According to TASK on r2SCAN geometries, Al-doped ZnO (P63mc, 2.78% of Zn sites substituted, 1.2×10²¹ cm⁻³) (periodic array of neutral dopants, at the undoped r2SCAN lattice, no spin-orbit coupling) (remark: not checked against measurements) has a number of free electrons per dopant atom of 1.
At the r²SCAN level, Na on Hf's site in monoclinic HfO2 [P21/c] (net spin 3 μB at charge +2 and 2 μB at charge +1) (remark: the spin is unsure; the same atoms are lower as another defect; one charge would lose its carrier to a band) shows a generalized coordinate change ΔQ, charge states +2/+1 of 2.93 amu^½ Å and a ΔR$_{max}$ between charge states +2 and +1 of 0.16 Å.
According to r²SCAN, substitutional tin on an tantalum site in a-Ta$_2$N (mean over sites) (remark: not checked against measurements; a learned potential made the glass) has a substitutional defect formation energy (bulk Sn and bulk Ta reservoirs) of 2.27 eV.
At the HISS level, N on O's site in amorphous In-Ga-Zn oxide (In:Ga:Zn = 4:1:1) (at an O site originally bonded to Ga at 1.82 Å, In at 2.11 Å, In at 2.17 Å, Fermi level at the conduction band minimum, against ½N2 and ½O2) (remark: a learned potential made the glass; not checked against measurements, and a related check on crystals missed; a single hole may be bound too weakly; one site in one model) shows an E^f (q = 0) of 4.93 eV.